First-principles data

Ni grain-boundary diffusion in fcc Al along the Σ5 (310)[001] symmetric tilt boundary
functional: RPBE
remark: the same calculation in r2SCAN missed its lab check
Em of the substitutional Ni–Al vacancy pair along [001]: 0.85 eV
Em of the substitutional Ni–Al vacancy pair along [1-30]: 1.02 eV
Ni interstitial(cy) migration barrier along [001]: 0.81 eV
Ni interstitial(cy) migration barrier along [1-30]: 1.34 eV